First-principles data

At the optB86b-vdW level, PtLaNAs [P4/nmm] shows an E_form of -0.82 eV/atom.

According to r²SCAN, ordered Ba0.5Sr0.5PbO3 [Imm2] has a V/N of 15.3 Å3/atom.